Simulation summary

TiI4* dissociation into TiI3* and I* on Al-terminated Al3Ti(110) with 17.9 preadsorbed Ti atoms per nm² (1.4 nm² cell) was studied in rev-vdW-DF2 (remark: the program warned about an electronic state), where its Ti-I distance in the transition state (breaking bond) equals 3.40 Å, its magnitude of the transition state's imaginary frequency (rigid slab) equals 19 cm-1 and its zero-point correction to the forward barrier equals -0.01 eV. A Zn atom (bonded to 4 O; 2.63 Å from the defect) at interstitial H (charge -1; as a hydroxyl; nearest metals Zn at 2.5 Å, Zn at 2.5 Å, Zn at 2.6 Å, Zn at 2.6 Å and Zn at 2.9 Å) in amorphous oxide of Ga and Zn in the atomic ratio 1:5 was studied in r2SCAN (remark: not checked against measurements; a learned potential made the glass; it may ionize in a larger cell; metals trap two of the electrons, and in HSE06 such forms are almost never as stable as charge +1; includes a lasting rearrangement of the glass; without the cell's charged background, about 0.2 eV higher per unit of positive charge; with the core hole its sign may differ), where its initial-state Zn 1s binding-energy shift (relative to its element's mean in the defect-free film) equals 0.38 eV and its initial-state Zn 1s binding-energy shift (relative to the same atom without the defect) equals 0.06 eV. Within RPBE//rev-vdW-DF2, the reaction N2H4* → NH2NH* + H* on Mo(321) precovered with 2.4 (Cp) per nm² (1.67 nm² cell) (remark: not checked against measurements; the layer has a lower arrangement that the search missed) is found to have a reaction energy (each species adsorbed separately) of -0.72 eV. Within PBEsol on HSE06 geometries, a Hf–Ca defect pair (Hf_{Al}–Ca_{Al}) in wurtzite aluminum nitride (charge +1, spin 1/2, about C1 symmetry, nucleus: N with 4 Al at 1.85 to 1.90 Å, 2.78 Å from the atom with the most spin) is found to have an isotropic ¹⁴N hyperfine coupling a of 1.72 MHz, an axial ¹⁴N hyperfine coupling b (A∥ = a + 2b) of 3.25 MHz, a quadrupole coupling eQVzz/h of ¹⁴N of 0.10 MHz and a net spin on the atom (in its Voronoi cell) of 0.061 electrons. Within PBEsol, Au diffusion along the Σ5 (310)[001] symmetric tilt grain boundary in fcc Rh (remark: the same calculation in r2SCAN missed its lab check; may depend on the cell's width) is found to have a migration barrier of the Au interstitial or interstitialcy (along [001]) of 0.90 eV and a migration barrier of the Au interstitial or interstitialcy (along [1-30]) of 1.11 eV. An Au atom occupying a C lattice site in dimolybdenum carbide (Pbcn) was studied in optB86b-vdW on r²SCAN geometries (remark: not checked against measurements), where its solution energy (against bulk Au and diamond) equals 6.71 eV. the reaction in water in which HF, acting with HCl, cleaves the Si–O bond of a Si(OSiH3)2(OH)-OH cluster used to model SiO2 (3 further explicit waters, etchant at 1 mol/L, its parts already together, an alternative to the lowest path found, associative path) was studied in PBE0-D3(BJ)/SMD//B3LYP-D4 (remark: this method missed its lab check), where its Gibbs energy barrier at 25 °C (largest rise from the reactants or any minimum reached first) equals 66.8 kJ/mol. Hf adatom at a close-packed Nb(110) step was studied in transition-state theory on r²SCAN+rVV10 with PBEsol's prefactor (remark: this method missed its lab check on barriers; the program warned about an electronic state; the slab's magnetism may be an artefact), where its rate per path of descending the step by a hop (25 °C) equals 2.8e-13 s⁻¹, its rate per path of descending the step by a hop (100 °C) equals 2.6e-08 s⁻¹, its rate per path of descending the step by a hop (250 °C) equals 0.012 s⁻¹ and its rate per path of descending the step by a hop (400 °C) equals 16 s⁻¹. Within PBEsol, the band of the O-H stretch of hydrogen-bonded OH bonded to Ga (one mode per cell) at the reacting site before the step O-ZrCl3* + H2O → O-ZrCl2(OH)* + HCl (earlier: ZrCl4 binds at O-H and loses Cl as HCl) on amorphous InGaZnO4 with 6.9 OH per nm² (1.2 nm² cell) (remark: not checked against measurements; one small patch, and a learned potential made the glass; other bonds also changed, which the equation doesn't show) is found to have an infrared intensity (per cell, field normal to the surface) of 0.3 km/mol. the reaction CoH(PF3)4(g) + 2 SiH2Cl2(g) → CoSi2(s) + 4 PF3(g) + 1/2 H2(g) + 4 HCl(g) was studied in ωB97M-V with measured sublimation enthalpies and rev-vdW-DF2's formation energy of the solid (remark: this method missed its lab check), where its reaction enthalpy at 298 K equals 2.29 eV. Within harmonic transition-state theory on optB88-vdW//rev-vdW-DF2, the elementary step CH2NH* + * → CH2* + NH* on Al-terminated Ni2Al3(10-11) (remark: the same calculation in rev-vdW-DF2 missed its lab check on barriers) is found to have a log10 of the forward rate constant in s⁻¹ (200 °C) of 0.3, a log10 of the forward rate constant in s⁻¹ (300 °C) of 2.7, a log10 of the forward rate constant in s⁻¹ (400 °C) of 4.4, a log10 of the backward rate constant in s⁻¹ (300 °C, per site at unit coverages) of -6.0 and a log10 of the reaction probability per collision from the gas (300 °C) of 0.0. Within rev-vdW-DF2//r²SCAN+rVV10, the reaction 1/2 I2(g) → I(surface) on I-adsorbed Si(111) (θ = 11.7 I/nm², clean starting surface: 2×2 with adatoms and rest atoms) (1.53 nm² cell) (remark: r2SCAN+rVV10 missed its lab check on metals; a rebuilt layer, which a real surface needn't reach) is found to have a mean reaction energy (from zero up to this coverage) of -1.08 eV and a mean reaction energy (from 10.4 per nm² up to this coverage) of -0.20 eV. An O atom (bonded to 1 Ga and 2 Zn; 3.15 Å from the defect) at an O vacancy with one H 2.1 Å away (charge +1; as H on metal; the missing O was bonded to 3 Ga; the metals nearest to the vacant site are Ga at 1.9 Å, Ga at 2.2 Å, Ga at 2.4 Å, Zn at 2.6 Å and Zn at 2.7 Å) in amorphous oxide of Ga and Zn in the atomic ratio 1:2 was studied in r2SCAN (remark: such values missed their lab check; a learned potential made the glass; the sign means little, as η is near 1), where its quadrupole coupling C_Q of ¹⁷O equals 5.25 MHz and its field-gradient asymmetry η equals 0.93. A Na atom occupying a Pt lattice site in platinum dialuminide (Fm-3m) was studied in optB86b-vdW on r²SCAN geometries (remark: not checked against measurements), where its solution energy (against bulk Na and bulk Pt) equals 4.52 eV. An O atom (bonded to 2 In and 2 Zn; 2.92 Å from the defect) at an O vacancy holding one H (charge -1; as H on metal; the missing O was bonded to 3 In; nearest metals In at 1.9 Å, In at 2.2 Å, In at 2.2 Å, Zn at 3.5 Å and Zn at 3.5 Å) in amorphous 3:1:2 indium-gallium-zinc oxide was studied in r2SCAN (remark: such values missed their lab check; a learned potential made the glass; it may ionize in a larger cell; metals trap two of the electrons, and in HSE06 such forms are almost never as stable as charge +1; includes a lasting rearrangement of the glass; the sign means little, as η is near 1), where its quadrupole coupling C_Q of ¹⁷O equals 2.33 MHz and its field-gradient asymmetry η equals 0.91. Within HISS, Sc on Si's site next to interstitial C in 4H-SiC (P63mc) (on the quasi-cubic site of Si, net spin 0 μB at charge +1 and 1 μB at charge 0) (remark: a lower electronic state was found; such values missed their lab check) is found to have a vertical emission energy if radiative (electron capture at charge +1) of 1.07 eV, a vertical photoionization energy (electron release from charge 0) of 2.70 eV, a vertical emission energy if radiative (hole capture at charge 0) of 0.98 eV and a vertical photoionization energy (hole release from charge +1) of 2.61 eV. Within HSE06, an O vacancy near the interface of SiO2 on Si3N4 (model 2) (4.2 Å into the amorphous SiO2 from interface 1, at a site bonded to 2 Si) (remark: one site in one model) is found to have a net spin moment (charge state 0) of 0.00 μB and a shortest distance across the vacancy, Si-Si (charge state 0) of 2.42 Å. Within RPBE//rev-vdW-DF2, the C2H4* → 2CH2* step on Si-terminated NiSi2(111) + 15.6 Si/nm² (1.15 nm² cell) (remark: the surface itself rearranges; an adsorbed state may be short-lived; the products may have a lower form, or attract) is found to have a reverse activation barrier from the separately adsorbed products of 1.46 eV. A loss peak (mostly the O-H stretch of OH bonded to two Zr) in the infrared difference spectrum (after less before, reacting groups only, field normal to the surface, 20 cm-1 line width) of the step O-H* + MoO2Cl2 → O-MoO2Cl* + HCl on hydroxylated m-ZrO2(001) surface at a bridging OH coverage of 7.5 nm⁻² (1.1 nm² cell) was studied in r²SCAN+rVV10 (remark: such values missed their lab check in r2SCAN+rVV10; the product may have lower forms), where its harmonic wavenumber equals 3810 cm-1. A Ga atom (bonded to 4 O; 3.82 Å from the defect) at an O vacancy (charge 0; the missing O was bonded to 2 Ga and 1 Zn; nearest metals Zn at 1.3 Å, Ga at 1.6 Å, Ga at 2.8 Å, Ga at 3.2 Å and Ga at 3.5 Å) in amorphous oxide of Ga and Zn in the atomic ratio 2:1 was studied in r2SCAN (remark: such values missed their lab check; a learned potential made the glass; includes a lasting rearrangement of the glass), where its quadrupole coupling C_Q of ⁷¹Ga equals -12.7 MHz and its field-gradient asymmetry η equals 0.74. An O atom (bonded to 3 In and 1 Ga at 2.00 to 2.29 Å) in amorphous 3:1:1 indium-gallium-zinc oxide (defect-free, quenched sample 5) was studied in HSE06 on r²SCAN geometries (remark: such values missed their lab check; a learned potential made the glass), where its quadrupole coupling C_Q of ¹⁷O equals 1.90 MHz. Within B3LYP-D4/C-PCM, the first intermediate in the aqueous cleavage of the Si-Si bond of SiH2(NH2)-SiH3 (a cluster model of silicon-rich nitride) by OH⁻ (3 further explicit waters, etchant at 1 mol/L, associative path; at this point: adduct) is found to have a Si-Si distance (bond to the leaving group) of 2.367 Å, a Si-O distance (new bond) of 1.868 Å and an angle between the new bond and the bond to the leaving group of 94 degrees. Ru_2 on hydroxylated m-HfO2(-111) (2.3 terminal and 2.3 bridging OH groups per nm²) (unreacted with the surface) was studied in r²SCAN+rVV10 (remark: this method missed its lab check; rests on an intact structure that is metastable against reacting with the surface), where its energy of the heaped or upright form less the flat-lying form equals 0.49 eV. A Zn atom (bonded to 4 O; 2.99 Å from the defect) at an O vacancy holding one H (charge -1; as H on metal; the missing O was bonded to 2 Ga and 1 Zn; nearest metals Ga at 1.8 Å, Ga at 1.8 Å, Zn at 2.4 Å, Zn at 3.0 Å and Zn at 3.3 Å) in amorphous oxide of Ga and Zn in the atomic ratio 1:1 was studied in LAK on r²SCAN geometries (remark: such values missed their lab check; a learned potential made the glass; metals trap two of the electrons), where its quadrupole coupling C_Q of ⁶⁷Zn equals 19.3 MHz.